DFT results

When BaCaSiO4 (Pnma, no. 62) is calculated with HSE06, the magnetic moment per atom is 0.00 Bohr magnetons per atom.
We ran r2SCAN on HfZr11Si6 (Fmm2, no. 42) and found that its magnetic moment per atom is 0.00 Bohr magnetons per atom.
We ran r2SCAN+rVV10 on In4TiO4 (I-4) and found that its magnetic moment per atom is 0.00 Bohr magnetons per atom.
We ran r2SCAN on MgCrPt4 (P4/mmm, no. 123) (remark: the magnetic order is undecided) and found that its magnetic moment per atom is 0.00 Bohr magnetons per atom.
When KPd8Se4Br8 (P-4m2) is calculated with r2SCAN, the magnetic moment per atom is 0.00 Bohr magnetons per atom.
We ran r2SCAN+U on La2CoHfO6 (C2/m, no. 12) and found that its magnetic moment per atom is 0.00 Bohr magnetons per atom.
We ran PBEsol on Ta2Te (P4/nmm, no. 129) and found that its magnetic moment per atom is 0.00 Bohr magnetons per atom.
We ran r2SCAN on CsPd3 (R-3, no. 148) and found that its magnetic moment per atom is 0.00 Bohr magnetons per atom.
We ran r2SCAN on Cs20IrAs3S16F8 (C2, no. 5) and found that its magnetic moment per atom is 0.00 Bohr magnetons per atom.
We ran HSE06 on KBaSrYTi4O12 (Pmm2) and found that its magnetic moment per atom is 0.00 Bohr magnetons per atom.
When Cs2Rb2CaIn2As4 (Pccm, no. 49) is calculated with r2SCAN+rVV10, the magnetic moment per atom is 0.00 Bohr magnetons per atom.
When Ti7Nb2C6Sb2 (C2/m, no. 12) is calculated with r2SCAN, the magnetic moment per atom is 0.00 Bohr magnetons per atom.